compound; space group; case; functional; remark; result
Ir2InGa; P4/mmm; -; MACE-MPA-0 (machine-learned potential); -; bulk modulus B 209 GPa
Mg3Sc3Rh2; P-62m, #189; -; HSE06; -; formation energy from the elements -0.6 eV per atom
BaWF6; Fm-3m, #225; -; MS-PBEl; doubtful: the average over energy may be far from the value at the Fermi level itself, and can even change the other way; mean density of states in a window of roughly ±0.2 eV centred on EF 1.992 states/eV per atom
Al5GaTe6; Cm, #8; -; r2SCAN+D3(BJ); -; "crystal density 4.284 g cm⁻³; ⟨dNN⟩ 2.589 angstrom; lattice parameter a 17.92 angstrom; b lattice parameter 4.092 angstrom; cell parameter along the c axis 10.67 angstrom; cell angle beta (conventional cell) 106.1 °"
PbMg2CdTeSSe2; P1, #1; -; GGA-PBEsol; -; "polycrystalline P-wave velocity 3.043 km/s; polycrystalline transverse sound velocity 1.450 km/s; elastic Debye temperature θD 158.5 K"
ordered GaTe0.5S0.5; R3m, #160; -; mBEEF; -; directionally averaged hole effective mass (harmonic mean) 0.488 mₑ
CsNa2ScCl6; R3; -; LDA; -; calculated band-gap energy 3.9 eV
SrCaAgAs; F-43m; -; GGA-PBEsol; without LO-TO splitting; highest Γ-point phonon frequency 158 cm⁻¹
half-Heusler NaMgP; -; -; PET-OMAD-S+D3(BJ) (machine-learned potential); -; formation energy from the elements -0.5 eV per atom
Si; Ia-3; +1.5% biaxial strain in the (110) plane; SCC-DFTB (tight binding); -; softest optical mode frequency at q = 0 (negative if unstable) 171.7 cm⁻¹
SrCu2In2; I4/mmm, #139; in the SrIr2In2 lattice; LDA; -; mean density of states in a window of roughly ±0.2 eV centred on EF 0.497 states/eV per atom
Ta3In; P4/mmm, #123; -; LDA; -; softest optical mode frequency at q = 0 (negative if unstable) 110.0 cm⁻¹